Simulation summary

formula  symmetry  method  calculated band gap [eV]
CdIn₂SiN₄  I4̄2m, tetragonal  HSE  1.6
Sr₂BiCl₂  I4/mmm, tetragonal  HSE  0.0